When the (10-10) GaIn2N3 surface (space group P-3m1, no. 164) (11.1 Å slab) is calculated with GGA-PBEsol, the E_surf is 1.9 J/m^2.
When the (1 0 0) Ga5NPAs3 surface (space group Imm2, no. 44) (7.6 Å slab) is calculated with GGA-PBEsol, the E_surf is 0.7 J/m^2.
When the (11-20) surface of Zn4SSe2Te (space group R3m) (4.0 Å film) is calculated with HSE, the E_surf is 0.2 J/m^2.
We ran HSE on the (110) surface of Ba3In2As4 (space group C2/m) (12.5 Å film) and found that its E_surf is 0.4 J/m^2.
We ran r²SCAN on the (0 1 0) Tl5LaTe4 surface (space group C2/m, no. 12) (9.2 Å slab) and found that its E_surf is 0.3 J/m^2.
We ran r²SCAN+SOC on the (11-20) Ag2CaS2 surface (space group P-3m1, no. 164) (8.3 Å slab) (remark: doubtful: it includes the strain energy of another functional's geometry) and found that its E_surf is 0.7 J/m^2.
We ran PET-OMat-S (machine-learned potential) on the (1 0 0) Fe2La3B2N3 surface (space group I4/mmm, no. 139) (5.5 Å slab) and found that its E_surf is 1.5 J/m^2.
We ran HISS on the (0001) InPd3 surface (space group P63/mmc, no. 194) (20.4 Å slab) (remark: doubtful: it includes the strain energy of another functional's geometry) and found that its E_surf is 1.2 J/m^2.
We ran GGA-PBEsol on the (0 1 0) Ag5PdBa6 surface (space group Cmmm, no. 65) (16.7 Å slab) and found that its E_surf is 0.5 J/m^2.
We ran vdW-DF3-opt2 on the (100) surface of Ca5Ag (space group C2/m) (12.1 Å film) and found that its E_surf is 0.6 J/m^2.
We ran GGA-PBEsol on the (10-10) surface of HfRh3Ge2 (space group P63/mmc) (7.3 Å film) and found that its E_surf is 2.1 J/m^2.
We ran PET-OMat-S (machine-learned potential) on the (0 1 0) SnPbSTe surface (space group Cm, no. 8) (8.6 Å slab) and found that its E_surf is 0.2 J/m^2.
We ran WC on the (1 0 0) NbTaHf surface (space group I4mm, no. 107) (8.4 Å slab) (remark: doubtful: it includes the strain energy of another functional's geometry) and found that its E_surf is 2.3 J/m^2.
We ran mBEEF on the (010) surface of AuAsTe (space group Cm) (8.0 Å film) (remark: doubtful: it includes the strain energy of another functional's geometry) and found that its E_surf is 0.6 J/m^2.
We ran r²SCAN+rVV10 on the (1 0 0) AlGa2MgCa surface (space group I-4m2, no. 119) (8.5 Å slab) and found that its E_surf is 1.1 J/m^2.
We ran GGA-PBEsol on the (11-20) IrMgRbCl6 surface (space group P312, no. 149) (6.3 Å slab) and found that its E_surf is 0.4 J/m^2.